Calculated properties

We ran PBEsol on HSE06 geometries on the model's 2 Ge atoms bonded to three O and one Ge in the Ge in a stack of GeO2 on Ge(111) (remark: atoms' shifts narrowly missed their lab check; one small model of the interface) and found that its avg. initial-state Ge 2p CLS vs. mean BE of interior Ge is 0.12 eV, its lowest initial-state shift ΔE<sub>B</sub> of the Ge 2p level relative to its mean in the interior of the germanium is 0.11 eV and its highest Ge 2p core-level binding-energy shift without final-state effects, measured from the mean line inside the germanium is 0.12 eV.

We ran PBEsol on HSE06 geometries on the model's 2 Ge atoms bonded to two Ge, one H and one Si in the Si0.25Ge0.75 in a stack of SiO<sub>2</sub>/relaxed Si<sub>0.25</sub>Ge<sub>0.75</sub>(001) (remark: atoms' shifts narrowly missed their lab check; one small model of the interface; the alloy is an ordered stand-in) and found that its average initial-state Ge 2p core-level shift relative to the mean binding energy inside the Si<sub>0.25</sub>Ge<sub>0.75</sub> is -0.09 eV, its min ΔE<sub>B</sub>(Ge 2p, initial state) relative to the Si<sub>0.25</sub>Ge<sub>0.75</sub> interior mean is -0.09 eV and its maximum Ge 2p BE shift in the initial-state approximation, referenced to the mean BE inside the Si<sub>0.25</sub>Ge<sub>0.75</sub> is -0.08 eV.

When the model's 10 Ge atoms bonded to two Ge and two O in the Ge in a stack of SiO2 on Ge(001) is calculated with PBEsol on HSE06 geometries (remark: atoms' shifts narrowly missed their lab check; one small model of the interface), the avg. initial-state Ge 2p CLS vs. mean BE of interior Ge is 0.12 eV, the lowest initial-state shift ΔE<sub>B</sub> of the Ge 2p level relative to its mean in the interior of the germanium is -0.04 eV and the highest Ge 2p core-level binding-energy shift without final-state effects, measured from the mean line inside the germanium is 0.36 eV.

When the model's 12 Ge atoms bonded to three Si and one Ge in the Si0.75Ge0.25 in a stack of HfO2/SiO2 on Si0.75Ge0.25(001) strained to Si is calculated with PBEsol on HSE06 geometries (remark: atoms' shifts narrowly missed their lab check; one small model of the interface; the alloy is an ordered stand-in), the average initial-state Ge 2p core-level shift relative to the mean binding energy inside the Si<sub>0.75</sub>Ge<sub>0.25</sub> is -0.05 eV, the min ΔE<sub>B</sub>(Ge 2p, initial state) relative to the Si<sub>0.75</sub>Ge<sub>0.25</sub> interior mean is -0.30 eV and the maximum Ge 2p BE shift in the initial-state approximation, referenced to the mean BE inside the Si<sub>0.75</sub>Ge<sub>0.25</sub> is 0.09 eV.